Calculated properties

DFT-r2SCAN gives InSb (F-43m) with Ca on 3.12% of the In sites (4.5×10²⁰ cm⁻³) (periodic array of neutral dopants, at the undoped r2SCAN+rVV10 lattice, no spin-orbit coupling) (remark: not checked against measurements) a Fermi level position below the valence band maximum of 0.173 eV and an εc − εF of 0.362 eV.

rev-vdW-DF2 predicts that interstitial fluorine just below the Si/Ti-terminated (0001) surface of Ti5Si3 (2.1 F atoms/nm², most stable site up to 2.15 Å deep) (remark: not fully relaxed) has a lowest of the three vibrational frequencies of F (host atoms fixed) of 242 cm-1, a F local vibrational mode (LVM) frequency, middle of three, host frozen of 255 cm-1 and a vibrational wavenumber of F in the frozen host (highest of its three modes) of 261 cm-1.

r2SCAN+rVV10 predicts that the band of the O-H stretch of OH bonded to Ga (one mode per cell) at the reacting site after the step O-H* + SiMe3(NMe2) → O-SiMe3* + HNMe2 on amorphous InGaZnO4 with 6.9 OH/nm² (1.2 nm² cell) (remark: not checked against measurements; one small patch, and a learned potential made the glass; the product may have lower forms) has an infrared band strength per cell for out-of-plane polarisation of 2.6 km/mol.

DFT-r2SCAN gives cleavage fracture on a (100) plane decorated with Y_Cu substitutional defects in copper in Fm-3m (3.92 Y per nm² or 1 per 4 primitive cells of the plane, neutral cell, cut between atomic planes 1.79 Å apart) (remark: this method missed its lab check) a change in relaxed work of separation per Y atom (bulk-to-surface segregation energy, negative if embrittling) of -2.05 eV and a relative change in relaxed cleavage energy compared with the pristine crystal of -36.9 %.

r2SCAN+rVV10 predicts that the etch step (*N)2(*NH)SiCl + HF(g) + NH3(g) → (*N)2SiClF + *NH2 + NH3(g) (HF breaking the Si-N back bond (to *NH), with NH3 as the proton's relay) on β-phase Si3N4 (0001) surface functionalized with chlorine at 6.0 atoms/nm² and NH at 6.0 groups/nm² (1.50 nm² cell) (remark: this method missed its lab check on barriers; other bonds change too; the path runs on past a lower adduct; the saddle may be that of another motion) has an energy barrier measured from an intermediate state of 2.73 eV, a barrier height relative to the separated reactants of 1.08 eV, a reverse activation barrier measured from an intermediate state of 1.56 eV and an overall reaction barrier, taken as the greatest climb from any state to a later one on the energy profile including desorption of 2.95 eV.

r2SCAN+rVV10 gives initially bare AlN(10-10), after adsorbing 4.3 F per nm² (0.93 nm² cell) (remark: a rebuilt layer, which a real surface needn't reach) a number of broken back bonds per cell of 4.

DFT-HSE06 gives substrate-free 1L 2H-WS2 with one Zn adatom (remark: such sites, shapes and spins missed their lab check) a h_Zn above the outer atomic plane (q = 0) of 3.56 Å and a Zn Bader charge, charge state 0 of 0.03 e.

DFT-r2SCAN predicts that the N_i–Ge_Ga pair in gallium nitride (charge +1, C1 but nearly Cs symmetry, local vibrational mode: the 2nd highest of 4, an asymmetric Ge-N-Ga stretch) has a harmonic wavenumber shift Δν for ¹⁵N-for-¹⁴N substitution at the defect's nitrogen atom of -21.0 cm-1.